Task: estimate the r2SCAN result for La5YNi4Au4 (P-1, triclinic).
Answer: D(E) averaged from about 0.4 eV below to about 0.4 eV above EF 0.699 states/eV per atom and excess enthalpy over a mechanical mixture of C2/m La3Ni2Au2 and C2/m Y3Ni2Au2 9.122 meV per atom